Computed values

r2SCAN+rVV10 run on (001)-oriented monoclinic ZrO2 after surface hydroxylation (7.5 × 10¹⁴ OH/cm² in bridging sites), surface O atom (bonded to 2 Zr, and to Al of the adsorbate; 0.2 Å below the adsorbate-free surface's top heavy atom) beside the adsorbed product of the step O-H* + AlCl3 → O-AlCl2* + HCl, surface coverage 0.93 nm⁻² (remark: the product may have lower forms) finished: smallest bonded O–Zr distance = 2.05 angstrom, max. O-Zr bond distance = 2.16 angstrom, surface–adsorbate O–Al bond length = 1.82 angstrom